{"compound": "Mn3Al10", "space_group": "P63/mmc", "method": "r2SCAN+rVV10", "heat of formation [eV per atom]": -0.22}
{"compound": "MgGa2Te4", "space_group": "R-3m", "system": "sheet, 1 layer", "method": "r2SCAN+rVV10", "remark": "doubtful: it includes the strain energy of another functional's geometry", "heat of formation [eV per atom]": -0.51}
{"compound": "SrAgCu", "space_group": "P-6m2", "method": "DFT-LDA", "remark": "doubtful: it includes the strain energy of another functional's geometry", "heat of formation [eV per atom]": -0.09}
{"compound": "Cu3AgHg2Sn2Te8", "space_group": "C2", "method": "WC", "remark": "doubtful: it includes the strain energy of another functional's geometry", "heat of formation [eV per atom]": -0.03}
{"compound": "Si2Se", "space_group": "Cmcm", "method": "PET-MAD-S 1.6 (machine-learned potential)", "remark": "doubtful: it includes the strain energy of another functional's geometry", "heat of formation [eV per atom]": -0.21}
{"compound": "Sr2UCuAgS5", "space_group": "Cm", "method": "r2SCAN meta-GGA", "remark": "doubtful: it includes the strain energy of another functional's geometry", "heat of formation [eV per atom]": -1.62}
{"compound": "RhCoNiAl3", "space_group": "P4mm", "method": "DFT (PBEsol)", "heat of formation [eV per atom]": -0.78}
{"compound": "LaRuNAs", "space_group": "P4/nmm", "method": "PET-OMat-S (machine-learned potential)", "heat of formation [eV per atom]": -0.86}
{"compound": "In5GaAs2Sb4", "space_group": "C2", "method": "r2SCAN meta-GGA", "heat of formation [eV per atom]": -0.27}
{"compound": "ZrPt4HgAu3", "space_group": "Fmm2", "method": "WC", "remark": "doubtful: it includes the strain energy of another functional's geometry", "heat of formation [eV per atom]": -0.31}
{"compound": "MgBeCd2Te4", "space_group": "Cm", "method": "BLYP", "remark": "doubtful: it includes the strain energy of another functional's geometry", "heat of formation [eV per atom]": -0.58}
{"compound": "KCdFBr2", "space_group": "P2_1/m", "method": "PBEsol+D3", "remark": "doubtful: it includes the strain energy of another functional's geometry", "heat of formation [eV per atom]": -1.87}
{"compound": "BaNi2SnSb", "space_group": "P4/nmm", "method": "BEEF-vdW", "remark": "doubtful: it includes the strain energy of another functional's geometry", "heat of formation [eV per atom]": -0.48}
{"compound": "SrPdP", "space_group": "P-6m2", "method": "r2SCAN+D3(BJ)-ATM+SOC", "heat of formation [eV per atom]": -1.13}
{"compound": "TaWCo4", "space_group": "P63mc", "method": "HSE06 hybrid DFT", "remark": "doubtful: it includes the strain energy of another functional's geometry", "heat of formation [eV per atom]": 0.49}
{"compound": "Ca4PoTe3", "space_group": "Pm-3m", "method": "r2SCAN meta-GGA", "heat of formation [eV per atom]": -1.85}
{"compound": "Sn2Pb3Se5S", "space_group": "C2/m", "method": "DFT (PBEsol)", "heat of formation [eV per atom]": -0.41}
{"compound": "ScTiGe4", "space_group": "Amm2", "method": "HSE06 hybrid DFT", "remark": "doubtful: it includes the strain energy of another functional's geometry", "heat of formation [eV per atom]": -0.51}
{"compound": "PbCd3Se3S", "space_group": "Cm", "method": "DFT (PBEsol)", "heat of formation [eV per atom]": -0.50}
{"compound": "Co4Ga", "space_group": "I4/m", "method": "WC", "remark": "doubtful: it includes the strain energy of another functional's geometry", "heat of formation [eV per atom]": -0.07}
{"compound": "La5YAg4", "space_group": "P4/mmm", "method": "SevenNet-0 (machine-learned potential)", "heat of formation [eV per atom]": -0.20}
{"compound": "TiPdGe", "space_group": "P-62m", "method": "DFT-LDA", "remark": "doubtful: it includes the strain energy of another functional's geometry", "heat of formation [eV per atom]": -0.75}
{"compound": "CoRh2Se4", "space_group": "Fd-3m", "method": "HSE06 hybrid DFT", "remark": "doubtful: it includes the strain energy of another functional's geometry", "heat of formation [eV per atom]": -0.37}
{"compound": "AgAlSe2", "space_group": "P4_2/m", "method": "DFT-LDA", "remark": "doubtful: it includes the strain energy of another functional's geometry", "heat of formation [eV per atom]": -0.42}